First-principles data

compound, symmetry, method, remark, result, observed
trigonal Ba₃CN₂O₂, "P-3m1, No. 164", HSE06+D3, -, volume 19.8 Å^3/atom, -
monoclinic BBeKO₃, "P2₁, No. 4", r²SCAN+rVV10, -, magnetization M 0.00 μB per atom, -
PbSi2O6, C2, r2SCAN, or more, vertical energy gap from the conduction band edge to the next band up 5.00 eV; smallest splitting between the lowest and next conduction bands near the conduction band minimum 5.00 eV, -
hexagonal InO₃Sm, "P6₃cm, No. 185", r2SCAN, -, shear modulus 61 GPa; E 163 GPa, -
cubic CaH₆ScTc, "F-43m, No. 216", "PBEsol, Reuss's bound at 300 K", -, "BR (300 K, PBEsol) 73 GPa", -
rhombohedral GaMg₂O₆Ta, "R3, No. 146", r2SCAN, -, electron effective mass 1.13 m_0, -
triclinic FeLi₃MoO₅, "P-1, No. 2", r²SCAN+U, -, E_f -2.06 eV atom⁻¹, -
monoclinic Bi₂Cl₄HgSe₂, "P2₁/c, No. 14", r2SCAN, without LO-TO splitting, ω_max(Γ) 249 cm^-1, -
chalcopyrite CuInS₂, "I-42d, No. 122", HSE06, -, Eg (HSE06) 1.20 eV, "band gap 1.5 eV (tetragonal, direct)"
TiTaOs2, Fm-3m, r2SCAN, -, magnetization M 0.00 μB per atom, -
orthorhombic BeLaSi₃Th, "Imm2, No. 44", r²SCAN+rVV10, -, density 6.38 g cm⁻³; energy relative to the most stable decomposition products 15 meV per atom; cohesive energy 5.52 eV atom⁻¹; DOS at the Fermi level 0.36 per eV per atom, -
orthorhombic BiCl₂CuSe, "Cmcm, No. 63", r²SCAN+D4, -, magnetization M 0.00 μB per atom, -